When the gas-phase reaction SnCl3I → SnCl3 + I is calculated with PBE0-D3(BJ), the bond dissociation enthalpy at 298 K is 232.5 kJ/mol and the reaction entropy at 298 K and 1 bar is 137 J/(mol K).
We ran DD-PBE0 on r2SCAN geometries on an extra Sn atom in amorphous Si3N4 (mean over cells' lowest sites) (remark: not checked against measurements; a learned potential made the glass; the guest binds to a flaw of the glass in some cells; charge or spin leaves the guest in some cells; an electronic state is unsure; this method may prefer other sites; a charge between them is left out, as it didn't stay on the guest) and found that its transition level above valence band (+4/+2) is 0.45 eV.